Computed values

[r2SCAN+rVV10] rhombohedral Rb4CeNp3S8 in R-3m: μ_Ce = 1.03 μ_B, μ_Np = 3.66 μ_B